Task: estimate the MACE-MPA-0 (machine-learned potential) result for CuAu-ordered Ga2SbAs [P-4m2] (at 4 GPa).
Answer: volume 25.0 A^3/atom

Task: estimate the PET-MAD-S 1.6 (machine-learned potential) result for ordered Ba₀.₅Sr₀.₅TiO₃ [Amm2, no. 38] (+1.5% uniaxial strain along [001]).
Answer: energy relative to the unstrained structure 0.924 meV per atom and tension-positive uniaxial stress 1.414 GPa

Q: What does PET-OMat-S (machine-learned potential) give for ZrVMnOs [F-43m, no. 216]?
A: The compression modulus is 207 GPa.

Q: What does DFT-LDA give for MgAl [P4/mmm, no. 123]?
A: The density of states within about 0.4 eV of the Fermi energy is 0.395 states/eV per atom.